Calculated properties

Ga2Al4N3As3 (P3m1, trigonal) by PET-OMat-S (machine-learned potential) → E_form -0.4 eV atom⁻¹
Ba2CaRuSe6 (I4/m, tetragonal) by hybrid DFT (HSE06) (remark: doubtful) → theoretical smallest direct gap 1.289 eV
BiAlO3 (P21/m, monoclinic) by r2SCAN+D3(BJ) → mean atomic volume 13 Å3/atom
CrCo7 (P4/mmm), +1.5% biaxial strain in the (001) plane by MEAM (force field) → mean atomic volume 11 Å3/atom
Sn4C2TeSe (P-6m2, hexagonal) by DFT-PBEsol → N(E) within ~0.2 eV of EF 0.409 states/eV per atom, Hill-averaged shear modulus GH 31.18 GPa, Young's modulus (Voigt–Reuss–Hill average) 83.12 GPa, C11 112.9 GPa, C12 53.41 GPa, C13 75.41 GPa
ordered Cd0.5Hg0.5S (P21/m, monoclinic) by HLE16 → electron band mass 0.28 mₑ
CsCoC4O4 (I-4) by WC (remark: doubtful: it includes the strain energy of another functional's geometry) → E_form -0.8 eV atom⁻¹
Pb7Bi3O2 (I4/mmm, tetragonal) by MACE-MPA-0 (machine-learned potential) → mean atomic volume 29 Å3/atom